First-principles data

We ran DFT-HSE06 on Ru substituting for Al in 2H-CuAlO2 (P63/mmc) (5.56% Ru) (remark: doubtful) and found that its calculated max. energy gap near EF is 2.292 eV. When Sc3Ga2Al3P8 (Cmm2, no. 35) is calculated with PBE0, the calculated max. energy gap near EF is 2.365 eV and the calculated energy of the lowest unoccupied state relative to the highest occupied state is 2.365 eV.